Calculations on interstitial H in 1T-HfS2 (space group P-3m1) with r2SCAN+rVV10 yield a minimum H–S interatomic distance in charge state +1 of 1.34 angstrom and a minimum H–Hf interatomic distance in charge state -1 of 2.01 angstrom.